formula & space group & case & theory & remark & isotropic ⁹¹Zr HFCC [MHz] \\
\hline
ordered Hf$_{0.5}$Zr$_{0.5}$O$_{2}$ & Pc & nearest-neighbor Mg$_\text{Hf}$–Ta$_\text{Hf}$ pair, polar orthorhombic phase, Hf and Zr in alternate (001) planes, charge 0, spin 1/2, about C1 symmetry, nucleus: Zr with 7 O at 2.02 to 2.28 Å, 2.28 Å from the atom with the most spin & PBEsol on HSE06 geometries & the isotropic part is numerically unsure by about 3 MHz; the isotropic part lacks core polarization & 8.90 \\
tetragonal ZrSiO$_{4}$ (zirconium silicate) & I4$_{1}$/amd & nearest-neighbor Al$_\text{Si}$–V$_\text{O}$ pair, charge 0, spin 1/2, about Cs symmetry, nucleus: Zr with 8 O at 2.12 to 2.28 Å, 3.63 Å from the atom with the most spin & DD-PBE0 on HSE06 geometries & the isotropic part is numerically unsure by about 3 MHz; the isotropic part lacks core polarization & -14.2 \\
m-zirconia & - & nearest-neighbor Al$_\text{Zr}$–N$_\text{O}$ pair, charge +1, spin 1/2, on the O site with 3 Zr at a mean 2.09 Å, about C1 symmetry, nucleus: Zr with 6 O at 2.03 to 2.30 Å and 1 N at 2.24 Å, 2.24 Å from the atom with the most spin & DD-PBE0 on HSE06 geometries & this charge is never the stable one; the isotropic part is numerically unsure by about 3 MHz; the isotropic part lacks core polarization & 7.49 \\
wurtzite aluminum nitride & - & nearest-neighbor Ge$_\text{Al}$–Zr$_\text{Al}$ pair, charge -1, spin 1/2, about Cs symmetry, nucleus: Zr with 4 N at 2.01 to 2.28 Å and 1 Ge at 2.60 Å, part of the defect and with the most spin & r2SCAN on HSE06 geometries & hardly checked against measurements for such a metal; much of the isotropic part may be the PAW potential's error; the isotropic part is numerically unsure by about 3 MHz; the orbital term is left out, and may be large; the isotropic part lacks core polarization; in a test radical the isotropic part was over 25% off the all-electron value & 33.7 \\